Calculated properties

compound; space group; system; method; remark; result
4H-SiC; P63mc; C on Si's site next to Cl on C's site, on the hexagonal site of C and the quasi-cubic site of Si, net spin 1 μB at charge +2 and 0 μB at charge +1, in a metastable form at charge +2; HISS + one-dimensional multiphonon theory with HSE06 coupling; such values missed their lab check badly, and real capture can be far faster; direct NMP hole capture cross section, 300 K, charge state +1 1.3e-23 cm²
ZB GaAs; -; Os substitutional on Ga (Os_Ga), total magnetic moment 0 μB for q = +1 and 1 μB for q = 0; HSE06 + one-dimensional multiphonon theory; "other routes probably dominate; such values missed their lab check badly, and real capture can be far faster"; "direct NMP hole capture cross section, 300 K, charge state 0 4.1e-22 cm²; direct NMP hole capture cross section, 450 K, charge state 0 3.3e-20 cm²; hole trapping coefficient at 300 K via direct multiphonon emission, trap charge state 0 prior to capture 6.3e-15 cm³/s; Ea of the hole-capture cross-section σp(T) around 300 K (initial charge state q = 0) 0.29 eV"
w-AlN; -; Sb substitutional on N (Sb_N), total magnetic moment 1 μB for q = +1 and 0 μB for q = 0; DD-r2SCAN + one-dimensional multiphonon theory with HSE06 coupling; "the carrier changes its orbital on the way; from an extrapolated curve; such values missed their lab check badly, and real capture can be far faster"; direct NMP hole capture cross section, 300 K, charge state 0 2.1e-21 cm²
rutile GeO2; P42/mnm; Os on Ge's site, net spin 0 μB at charge +2 and 1 μB at charge +1; DD-r2SCAN + one-dimensional multiphonon theory with HSE06 coupling; "a lower electronic state was found; other routes probably dominate; such values missed their lab check badly, and real capture can be far faster"; direct NMP hole capture cross section, 300 K, charge state +1 2.5e-23 cm²
antiferrodistortive TiSrO3; -; Au substitutional on Ti (Au_Ti), total magnetic moment 1 μB for q = 0 and 0 μB for q = -1; HISS + one-dimensional multiphonon theory with HSE06 coupling; "one charge is never the lowest (negative U); depends on the cell's size; may include a distortion of the host itself; other routes probably dominate; depends on where the coupling is taken; such values missed their lab check badly, and real capture can be far faster"; direct NMP hole capture cross section, 300 K, charge state -1 4.9e-16 cm²
wurtzite ZnO; P63mc; As on Zn's site, net spin 0 μB at charge +3 and 1 μB at charge +2; DD-r2SCAN + one-dimensional multiphonon theory with HSE06 coupling; "one charge is never the lowest (negative U); from an extrapolated curve; near or past the s-wave limit, so it only shows fast capture; such values missed their lab check badly, and real capture can be far faster"; electron-capture cross section of the +3 charge state at 300 K, direct multiphonon process 1.8e-12 cm²
ZnGaInO4; No. 10; vacant Zn site neighboring a Sn substitutional on Ga (Va_Zn–Sn_Ga), cation-ordered cell, M = 1 μB at charge +2, M = 0 μB at charge +1; r2SCAN + one-dimensional multiphonon theory with HSE06 coupling; "one charge is never the lowest (negative U); from an extrapolated curve; such values missed their lab check badly, and real capture can be far faster"; direct NMP hole capture cross section, 300 K, charge state +1 2.4e-22 cm²
cubic ZnSe; -; Sn substitutional on Zn (Sn_Zn), total magnetic moment 0 μB for q = +2 and 1 μB for q = +1; HSE06 + one-dimensional multiphonon theory; "other routes probably dominate; such values missed their lab check badly, and real capture can be far faster"; "direct NMP hole capture cross section, 300 K, charge state +1 8e-24 cm²; direct NMP hole capture cross section, 450 K, charge state +1 2e-22 cm²; hole trapping coefficient at 300 K via direct multiphonon emission, trap charge state +1 prior to capture 9.8e-17 cm³/s; Ea of the hole-capture cross-section σp(T) around 300 K (initial charge state q = +1) 0.22 eV"
HfO2; Pca21; C on O's site, on the O site with 4 Hf neighbours at a mean 2.18 Å, net spin 0 μB at charge +6 and 1 μB at charge +5, in a metastable form at charge +5; DD-r2SCAN + one-dimensional multiphonon theory with HSE06 coupling; "it has rearranged away from the named sites; one charge is never the lowest (negative U); an unsure charge correction; a lower structure may be missing; from an extrapolated curve; other routes probably dominate; such values missed their lab check badly, and real capture can be far faster"; electron-capture cross section of the +6 charge state at 300 K, direct multiphonon process 6.4e-17 cm²
diamond cubic Si; No. 227; substitutional Te dopant neighboring a substitutional In dopant (Te_Si–In_Si), total magnetic moment 0 μB for q = +1 and 1 μB for q = 0; DD-r2SCAN + one-dimensional multiphonon theory with HSE06 coupling; "depends on the cell's size; from an extrapolated curve; near or past the s-wave limit, so it only shows fast capture; such values missed their lab check badly, and real capture can be far faster"; electron-capture cross section of the +1 charge state at 300 K, direct multiphonon process 4.4e-14 cm²
wurtzite GaN; P63mc; Mg on Ga's site next to a vacancy of Ga, net spin 2 μB at charge -2 and 1 μB at charge -3; HSE06 + one-dimensional multiphonon theory; "the pair isn't bound at some charges; from an extrapolated curve; other routes probably dominate; such values missed their lab check badly, and real capture can be far faster"; "direct NMP hole capture cross section, 300 K, charge state -3 2.3e-23 cm²; direct NMP hole capture cross section, 150 K, charge state -3 6.9e-24 cm²; direct NMP hole capture cross section, 450 K, charge state -3 1.7e-22 cm²; hole trapping coefficient at 300 K via direct multiphonon emission, trap charge state -3 prior to capture 2.3e-16 cm³/s; Ea of the hole-capture cross-section σp(T) around 300 K (initial charge state q = -3) 0.09 eV"
beta-Si3N4; No. 176; P substitutional on Si neighboring a P substitutional on Si (P_Si–P_Si), spin state with total moment 1 μB for defect charge +1 and 0 μB for defect charge 0, metastable form of the defect at charge 0; r2SCAN + one-dimensional multiphonon theory with HSE06 coupling; "one charge is never the lowest (negative U); other routes probably dominate; depends on where the coupling is taken; such values missed their lab check badly, and real capture can be far faster"; electron-capture cross section of the +1 charge state at 300 K, direct multiphonon process 2.6e-15 cm²